Calculated properties

According to r2SCAN, AsAu7 in Fm-3m, cubic has a Drude plasma energy ħΩ_p of 5.83 eV, an rms electron group velocity at E_F of 8.56 ×10⁵ m/s and a λ × ρ_0 of 12.8 ×10⁻¹⁶ Ω m².